MS0 run on tetragonal La₅YAg₄ (P4/mmm) (remark: doubtful: it includes the strain energy of another functional's geometry) finished: formation energy = -0.2 eV/atom
DFT-PBEsol run on tetragonal Ag₄Sn (I4/m) finished: formation energy = 0.0 eV/atom
AM05 run on triclinic Li₄Ta₇Nb₅O₃₂ (P1) (remark: doubtful: it includes the strain energy of another functional's geometry) finished: formation energy = -2.7 eV/atom
rev-vdW-DF2 run on CaZn2AlSi (I-4m2) (remark: doubtful: it includes the strain energy of another functional's geometry) finished: formation energy = -0.3 eV/atom
DFT-HSE06 run on cubic AgSbF₆ (Fm3̄m) (remark: doubtful: it includes the strain energy of another functional's geometry) finished: formation energy = -2.1 eV/atom
rVV10 run on Mo5S6Se4 (Cm) finished: formation energy = -0.8 eV/atom
DFT-PBEsol run on orthorhombic La₂PbO₅ (Pbam) finished: formation energy = -2.5 eV/atom
DFT-PBEsol run on tetragonal CsKMnCl₄Br₂ (I4̄m2) finished: formation energy = -1.4 eV/atom
WC run on hexagonal AuCu₅ (P6̄2m) (remark: doubtful: it includes the strain energy of another functional's geometry) finished: formation energy = 0.0 eV/atom
DFT-r2SCAN run on MnFe3 (P4/mmm) (remark: doubtful: it includes the strain energy of another functional's geometry) finished: formation energy = 0.2 eV/atom
OFR2 run on trigonal NaAgCdSe₂ (P3m1) (remark: doubtful: it includes the strain energy of another functional's geometry) finished: formation energy = -0.6 eV/atom
DFT-HSE06 run on ZrNi2Si2 (P4/nmm) (remark: doubtful: it includes the strain energy of another functional's geometry) finished: formation energy = -0.9 eV/atom
PET-MAD-S 1.6 (machine-learned potential) run on Ta4Se3S5 (Cm) (remark: doubtful: it includes the strain energy of another functional's geometry) finished: formation energy = -1.1 eV/atom
WC run on orthorhombic LaYPt₂ (Amm2) (remark: doubtful: it includes the strain energy of another functional's geometry) finished: formation energy = -1.2 eV/atom
DFT-HSE06 run on rhombohedral Ta₆VC₇ (R3̄m) finished: formation energy = -0.7 eV/atom
DFT-r2SCAN run on trigonal Ag₉In₅ (P3m1) finished: formation energy = 0.1 eV/atom
DFT (LDA) run on AgCd2AlTe4 (I-42m) finished: formation energy = -0.3 eV/atom
DFT-HSE06 run on monoclinic Sc₆HfTi₃N₈ (Cm) finished: formation energy = -1.8 eV/atom
DFT-r2SCAN run on monoclinic WPt₂Ni₂ (C2/m) finished: formation energy = -0.2 eV/atom
rev-vdW-DF2 run on monoclinic Sb₂AsSe₂ (C2/m) finished: formation energy = -0.2 eV/atom
DFT (LDA) run on monoclinic La₄FeCuCo₂Ge₈ (Cm) (remark: doubtful: it includes the strain energy of another functional's geometry) finished: formation energy = -0.6 eV/atom
PET-OMat-S+D3(BJ) (machine-learned potential) run on monoclinic MgCdTi₂N₄ (Pc) finished: formation energy = -1.1 eV/atom
OFR2 run on rhombohedral BaIrRh₂In₄ (R3̄m) (remark: doubtful: it includes the strain energy of another functional's geometry) finished: formation energy = -0.4 eV/atom
SevenNet-l3i5 (machine-learned potential) run on monoclinic KTcO₃ (P2₁/m) finished: formation energy = -1.6 eV/atom
DFT (LDA) run on monoclinic HfPt₄S₂Se₈ (Cm), freestanding sheet, number of layers: 1 (remark: doubtful: it includes the strain energy of another functional's geometry) finished: formation energy = -0.5 eV/atom
DFT-HSE06 run on tetragonal La₄CoBi₂ (I4/mmm) (remark: doubtful: it includes the strain energy of another functional's geometry) finished: formation energy = -0.7 eV/atom
DFT-PBEsol run on Pd8AuIn2 (C2/m) finished: formation energy = -0.3 eV/atom
DFT-r2SCAN run on hexagonal ReO₃ (P6/mmm) finished: formation energy = -1.4 eV/atom [measured: ReO3 (Pm-3m): formation enthalpy = -620 kJ/mol, or -1.6 eV/atom (298 K)]
vdW-DF3-opt1 run on orthorhombic Cs₂Cu₂SSe (Amm2) (remark: doubtful: it includes the strain energy of another functional's geometry) finished: formation energy = -0.8 eV/atom
GAM run on monoclinic SrAl₂O₄ (C2) finished: formation energy = -2.6 eV/atom [measured: SrAl2O4 (P21): formation enthalpy = -554.98 kcal/mol, or -3.438 eV/atom (298 K)]
PET-OMat-S (machine-learned potential) run on rhombohedral Ir₄Co (R3̄m) finished: formation energy = 0.0 eV/atom
DFT-r2SCAN run on orthorhombic MgZn₂S₂Te (Imm2) finished: formation energy = -1.0 eV/atom